compound & space group & method & crystallographic density Dx [g/cm^3] & avg. NN distance rNN [Å] & lattice constant a [Å] & c-axis lattice parameter [Å] & average nearest-neighbor distance at the 14-coordinate Cu site [Å] \\
\hline
Ta₈Cu & I4/mmm & DFT-r2SCAN & 16.01 & 2.807 & 9.563 & 3.428 & 2.993 \\